First-principles data

compound	space group	system	lab value	method	refractive index at 589 nm including excitonic effects
tetragonal ordered Ga₀.₅Al₀.₅N	P4̄m2	-	-	G0W0+BSE	2.287
tetragonal ordered Na₀.₅Li₁.₅Se	P4̄m2	-	-	HSE06+BSE	2.368
cubic Ba₂ZrSnO₆	Fm3̄m	-	-	HSE06+BSE	2.157
cubic BN	F4̄3m	-	refractive index 2.1 (zinc blende, 300 K, infrared)	HSE06+BSE	2.249
cubic HfPtSi	F4̄3m	-	-	HSE06+BSE	4.515
NaAlSe2	I4/mcm	-	-	G0W0+BSE	2.485
orthorhombic Ca₃ZnO₄	Cmmm	-0.8% [001] uniaxial strain	-	HSE06+BSE	2.099
SnGe2SiO8	Immm	-	-	HSE06+BSE	1.950